Calculated properties

low-density amorphous InGaZnO₄ (5.53 g/cm³), O atom (neighbours Ga at 1.86 Å (which has 4 O), Zn at 1.94 Å (4 O), In at 2.32 Å (6 O), In at 2.40 Å (6 O)), pristine structure from quench run 4, 1 eV line broadening, absolute energy scale set by the measured peak of ZnO
functional: r2SCAN with a full core hole
remark: such values missed their lab check; a learned potential made the glass
onset energy of the oxygen K-edge NEXAFS spectrum at the 0.25 Mb level: 532.15 eV
intensity-weighted mean energy of the O K-edge absorption (528–548 eV): 538.60 eV
location of the 1st of 3 maxima in the O K-edge absorption cross-section: 533.8 eV
absorption peak position E_peak at the O K edge (peak 2 of 3): 536.8 eV
hν at O K-edge XAS peak 3 of 3: 545.8 eV